Simulation summary

Within DFT (r2SCAN), CsCl-structured RuAl(110) on both sides of 7.9 O atoms per square nanometre (lower layer first, close-packed rows parallel) (remark: an idealized interface) is found to have a mean Bader partial charge of O in the interlayer of -1.71 e, a nearest-neighbour O–Al spacing (minimum) of 1.72 Å and a nearest-neighbour O–Ru spacing (minimum) of 2.14 Å. The mean spectrum of 8 random O atoms in amorphous In-Ga-Zn oxide (In:Ga:Zn = 1:1:4) (defect-free, quenched sample 3, 1 eV broadening, energy scale calibrated to ZnO's measured peak) was studied in r2SCAN with half a core hole (remark: such values missed their lab check; a learned potential made the glass), where its onset energy of the oxygen K-edge NEXAFS spectrum at the 0.25 Mb level equals 532.22 eV, its E_centroid (O K-edge XAS, 528–548 eV) equals 538.97 eV and its position of the only O K-edge absorption peak equals 537.4 eV. the elementary step CH3C(C)C(C)CH3* + * → CH3C(C)C(C)CH2* + H* on Ru(0001) was studied in r2SCAN+rVV10//rev-vdW-DF2 (remark: not checked against measurements), where its energy of reaction with all species adsorbed separately equals -0.20 eV. the isolated neutral P–Kr diatomic system (different orbitals for different spins, lowest state found) was studied in scalar-relativistic PBE0 (remark: unlike r2SCAN's), where its N↑ − N↓ at 0.9 Å separation equals 1.